Calculations on SrCaIrAuIn4 (P1) (-1% biaxial strain in the (001) plane) with HSE12 yield a density of states within about 0.4 eV of the Fermi level of 0.350 states/eV per atom.
With rVV10, we obtain for Cu2ZrO3 (P2_1/m) a volume of 13.1 Å³ per atom.